Within r2SCAN+rVV10, a freestanding (-111)-oriented monoclinic Hf0.5Zr0.5O2 (P21/c) thin film with a thickness of 6 cation layers (Hf and Zr in alternate planes, with 2 H2O taken up on each face, doped with 1 La for Hf and 1 interstitial H per 44 Å² cell, dopants in the second cation layer at the face with the higher vacuum level before doping) (remark: not checked against measurements) is found to have a solution energy E_sol referenced to h-La2O3, H2O and m-HfO2 of 0.785 eV per La.

Within PBE0-D3(BJ)/SMD//B3LYP-D4, the aqueous cleavage of the Si-H bond of SiF3-H by acid hydrolysis with H3O⁺ (3 further explicit waters, etchant at 1 mol/L, associative path) (remark: this method missed its lab check; probably too high, as the hydronium must stay beside the bond) is found to have a Gibbs free energy of association of the separated reactants into the reactant complex at 25 °C of 36.4 kJ/mol, a Gibbs energy of the first transition state relative to the separated reactants (2 Si-O bonds form and H transfer, 25 °C) of 95.7 kJ/mol, a Gibbs free energy of the intermediate (adduct) relative to the separated reactants at 25 °C of 69.6 kJ/mol, a Gibbs energy change from the separated reactants to transition state 2 (Si–H bond scission accompanied by hydrogen transfer) at 25 °C of 106.1 kJ/mol and a G(product complex) − G(separated reactants) at 25 °C of -37.1 kJ/mol.

Co randomly substituted for Al in CoAl (Pm-3m) (2.8 per 100 lattice sites, or 6% of the Al sites, begun with parallel moments, atoms at rest, averaged over directions) was studied in LDA + Kubo-Greenwood on PBEsol geometries (remark: the extrapolation to zero broadening is over 20% unsure), where its single-spin-channel residual resistivity ρ_0 (spin parallel to the initial magnetisation) equals 100 uOhm cm and its residual electrical resistivity of the down-spin subband alone (initial moments taken as spin up) equals 300 uOhm cm.

Ta_Hf-La_Hf in HfO2 (Pca21) (charge -1, spin 1/2, about C1 symmetry, nucleus: Hf with 7 O at 2.03 to 2.27 Å, 3.43 Å from the atom with the most spin) was studied in HSE06 (remark: hardly checked against measurements for such a metal; the electron may be partly the host's own; the isotropic part lacks core polarization), where its isotropic component of the ¹⁷⁷Hf hyperfine tensor equals 5.94 MHz and its dipolar ¹⁷⁷Hf hyperfine coupling constant T (A∥ = a_iso + 2T) equals 0.21 MHz.

The point defect C_Zn in ZnTe (F-43m) (neutral, 1e20 defects/cm³) was studied in r2SCAN + T-matrix and Boltzmann transport (remark: this method missed its lab check), where its k_L (T = 200 K) equals 13.8 W/mK, its k_L (T = 400 K) equals 8.18 W/mK and its k_L (T = 600 K) equals 5.67 W/mK.

the reaction SiHCl3* → SiHCl2* + Cl* on Co/Si-terminated CoSi(100) precovered with 3.4 CO per nm² (1.17 nm² cell) was studied in harmonic transition-state theory on rev-vdW-DF2 (remark: this method missed its lab check on clean surfaces' barriers; only an estimate, as no saddle converged), where its common logarithm of the rate constant of the back reaction in s⁻¹ per site, at 300 °C and unit coverages equals 6.5 and its base-10 logarithm of the reaction probability per incident gas molecule at 300 °C, if not blocked by the layer equals 0.0.

The point defect Ge_P in ordered Ga0.25Al0.75P (P-43m) (an ordered alloy) was studied in HSE06 (remark: not checked against measurements), where its photoluminescence linewidth at 300 K for recombination of a conduction-band electron with the defect in charge state 0 equals 0.35 eV.

An In atom (neighbours O at 2.09, 2.11, 2.16, 2.16 and 2.44 Å; nearest metal Ga at 3.24 Å; 2.3 Å from the defect) at an O vacancy with one H 3.4 Å away (charge 0; as H on metal; the missing O was bonded to 2 In and 2 Ga; the metals nearest to the vacant site are In at 2.2 Å, In at 2.3 Å, Zn at 2.4 Å, In at 2.7 Å and Ga at 3.2 Å) in amorphous oxide with a metal composition of In:Ga:Zn = 2:3:1 was studied in HSE06 on r2SCAN geometries (remark: a learned potential made the glass; this form is never the stable one in HSE06), where its local s spin magnetization inside the PAW sphere equals 0.053 electrons, its p-orbital spin population in the atom's PAW sphere equals 0.019 electrons and its local d spin magnetization in the PAW sphere equals 0.005 electrons.

the gas-phase dissociative ionization e⁻ + SiCl2(SMe) → SiCl2 + SMe⁺ (rearranged) + 2 e⁻ was studied in ωB97M-V//ωB97X-D3(BJ) (remark: not checked against measurements), where its reaction threshold energy from thermochemistry at 0 K equals 9.62 eV.

Within LAK on r2SCAN geometries, a Zn atom (bonded to 4 O at 1.93 to 2.00 Å) in amorphous oxide with a metal composition of In:Ga:Zn = 1:4:1 (defect-free, quenched sample 4) (remark: such values missed their lab check; a learned potential made the glass) is found to have a C_Q(⁶⁷Zn) of -19.2 MHz.

mixed H/Br-terminated Ge(100)-(2×1), made from the one-H-per-dimer-atom surface by replacing 3.1 H per nm² with Br (1.28 nm² cell) was studied in r2SCAN+rVV10 (remark: from a provisional projection), where its pre-modification mean ICOHP of the Ge-Ge back bonds that survive, at surface Ge that becomes bonded to 1 added Br equals -5.08 eV and its average back-bond ICOHP to Ge after surface modification (unbroken bonds, surface Ge with 1 added Br) equals -5.03 eV.

The removal of one surface atom as Rh(g) on initially bare Rh(111), after adsorbing 8.0 S per nm² (0.75 nm² cell) was studied in RPBE//r2SCAN+rVV10 (remark: not checked against measurements; an upper bound; r2SCAN+rVV10's magnetism here may be an artefact), where its ΔE_removal at the most favorable site found, with any ligands drawn from the surface equals 5.74 eV.

Within LAK on r2SCAN geometries, cerium-doped R3m InGaZnO4 with a dopant concentration of 1.4×10²¹ cm⁻³ (11.1% of the indium sites) (crystal with Ga and Zn in separate layers, periodic array of neutral dopants, at the undoped r2SCAN lattice, no spin-orbit coupling) (remark: not checked against measurements; dopant states pin the Fermi level, so the carrier count is an estimate) is found to have an E_F − E_C of 0.671 eV.

Within r²SCAN, He trapped at a vacancy of Al in TiAl3 (I4/mmm) (the lowest of the inequivalent Al sites, He next to 4 Ti and 8 Al) is found to have a Bader charge on He of -0.11 e and a helium atomic volume V from Bader partitioning of 6.4 Å3.

Within HSE06 on r2SCAN geometries, an O atom (bonded to 3 In and 1 Zn; to 3 In without the defect; 2.49 Å from the defect) at an O vacancy with one H 2.7 Å away (charge -1; as H on metal; the missing O was bonded to 3 In; the metals nearest to the vacant site are Ga at 1.6 Å, In at 2.1 Å, In at 2.1 Å, In at 2.2 Å and In at 3.9 Å) in amorphous In-Ga-Zn oxide (In:Ga:Zn = 10:1:1) (remark: such values missed their lab check; a learned potential made the glass; it may ionize in a larger cell; metals trap two of the electrons, and in HSE06 such forms are almost never as stable as charge +1; the sign means little, as η is near 1) is found to have a nuclear quadrupole coupling constant C_Q of ¹⁷O of 2.24 MHz.

A Ga atom (neighbours O at 1.86, 1.91 and 1.93 Å; nearest metal Zn at 3.02 Å; 1.8 Å from the defect) with the most spin in its sphere at an O vacancy holding one H (charge 0; as H on metal; the missing O was bonded to 1 Ga and 2 Zn; nearest metals Ga at 1.8 Å, Zn at 1.9 Å, Zn at 1.9 Å, Zn at 3.2 Å and Zn at 3.3 Å) in amorphous Ga-Zn oxide (Ga:Zn = 1:5) was studied in HSE06 on r2SCAN geometries (remark: not checked against measurements; a learned potential made the glass; it may ionize in a larger cell; this method's Ga and In couplings were 30 to 70% too small in two measured radicals; the isotropic part lacks core polarization; this form is never the stable one in HSE06), where its ⁶⁹Ga Fermi-contact hyperfine constant equals 3572 MHz, its ⁶⁹Ga hyperfine tensor principal component with the smallest absolute value equals 3500 MHz, its ⁶⁹Ga hyperfine coupling A_yy (intermediate-magnitude principal value) equals 3502 MHz and its largest-magnitude ⁶⁹Ga A-tensor principal component equals 3714 MHz.